The (010) face of La2YScO6 (Cm) (d_slab = 7.5 Å) was studied in optB88-vdW (remark: doubtful: it includes the strain energy of another functional's geometry), where its surface energy per unit area equals 1.13 J/m^2.
The (110) face of WGeSi (I4mm) (d_slab = 9.2 Å) was studied in PBE (remark: doubtful: it includes the strain energy of another functional's geometry), where its surface energy per unit area equals 1.92 J/m^2.
Within PBE+D3(BJ), an ultrathin sheet of ordered W0.5Mo0.5Se2 (Pm) (number of layers: 1) is found to have an average distance from each atom to its closest neighbor of 2.534 Å, a distance between the outermost atomic planes of 3.363 Å, a unit cell dimension a of 3.286 Å and a b-axis lattice constant of 5.692 Å.
NaLi3I4 (Pm-3m) was studied in PBE, where its isotropic shear modulus μ (Hill approximation) equals 12.35 GPa, its VRH Young's modulus equals 30.60 GPa, its highest Γ-point phonon frequency of the simulation cell equals 181.4 cm-1, its Poisson's ratio from the Hill-averaged bulk and shear moduli equals 0.238, its longitudinal sound velocity v_l (polycrystalline) equals 3.050 km s⁻¹ and its transverse acoustic velocity v_T in polycrystalline form equals 1.788 km s⁻¹.
Within PBE+D4, the (001) face of AuSb2 (Pa-3) (d_slab = 10.0 Å) (remark: doubtful: it includes the strain energy of another functional's geometry) is found to have a surface energy per unit area of 0.68 J/m^2.
Va_Ba× (site 2 of 2) in 4H-BaMnO3 (40 atoms per supercell) was studied in BLYP (remark: not the ground state), where its net spin magnetic moment per cell equals 22 Bohr magnetons and its largest single-site spin moment (m_max) equals 2.551 Bohr magnetons.
Within PBEsol, the (11-20) face of SnGe2 (P3m1) (4.2 Å thick hydrogen-passivated film) is found to have an electron affinity (EA) of 3.33 eV.
Mg4ZnO5 (I4/mmm) was studied in PBEsol, where its static dielectric constant equals 12.1.
Within r²SCAN, the (11-20) face of Cr2SbTe (P-6m2) (d_slab = 6.0 Å) (remark: doubtful: it includes the strain energy of another functional's geometry) is found to have a surface energy per unit area of 0.84 J/m^2.
Ge_Si (site 3 of 4) in CoNi3Si4 (Pm) (1 out of 16) was studied in MACE-MPA-0 (machine-learned potential), where its energy of substitution equals 0.48 eV.
Within r²SCAN, Mg2GeSiN4 (P21) is found to have a unit cell dimension a of 5.387 Å, a b-axis lattice constant of 5.067 Å and a unit-cell edge length c of 6.535 Å.
Within HSE06, Cl substituting for S in 2H-WSSe (P63mc) (1 in 8) is found to have a theoretical HOMO-LUMO energy gap ΔE_HL of 0.000 eV and a largest single-site spin moment (m_max) of 0.309 Bohr magnetons.